DFT results

When a Ga atom (with a share of the trapped electrons; neighbours O at 1.86, 1.89 and 1.96 Å; nearest metal Ga at 2.49 Å; 1.52 Å from the defect) at an O vacancy (charge 0; the missing O was bonded to 3 Ga; nearest metals Ga at 1.5 Å, Ga at 1.7 Å, Ga at 2.4 Å, Ga at 3.1 Å and Ga at 3.4 Å) in amorphous Ga-Zn oxide (Ga:Zn = 5:1) is calculated with r²SCAN ΔSCF (remark: not checked against measurements; a learned potential made the glass), the Ga 2p chemical shift in binding energy, referenced to the average of all Ga sites in the defect-free film is -0.36 eV.